DFT results

NbP in I41md, tetragonal, -0.8% isotropic strain within the (001) plane by DFT-PBEsol => cell length a 3.292 Å, c-axis length 11.38 Å, density ρ 6.672 g/cm³, average distance from each atom to its closest neighbor 2.513 Å, minimum first-shell distance around P 2.513 Å, maximum distance from P to its first-shell neighbors 2.513 Å; vs experiment: unstrained NbP (NbP type, room-temperature phase, I41md): a = 3.325, c = 11.38 Å; unstrained NbP (β, I41md): density 6.48 g/cm³
CsKTeCl6 in F-43m, cubic by DFT-PBE => electron effective mass 0.67 m_e
YScGaN3 in P3m1, trigonal, -1.2% isotropic strain within the (0001) plane by DFT-PBEsol => energy difference ΔE with respect to the unstrained lattice 4.812 meV/atom, avg. in-plane stress (+ = tension) -5.467 GPa
ScYSi2O7 in C2, monoclinic by MACE-MPA-0 (machine-learned potential) => E_form -3.37 eV per atom